DFT (r2SCAN) run on substitutional Ge on the Si site at the NiSi(010)/Si(001) interface, 0.84×10¹⁴ per cm² (remark: an idealized interface; this method failed its lab check) finished: interfacial segregation energy (Si bulk reference) = -0.02 eV, energy of segregation to the interface from within NiSi = -0.46 eV, n-type SBH modulation by the interfacial dopant, relative to the undoped contact = -0.01 eV
r2SCAN+rVV10 with HSE06 band edges run on R-3c Fe2O3(10-11)/Fm-3m SrPo(100) heterojunction finished: band offset VBM(Fe2O3) − VBM(SrPo) = -2.70 eV, band offset CBM(Fe2O3) − CBM(SrPo) = -0.75 eV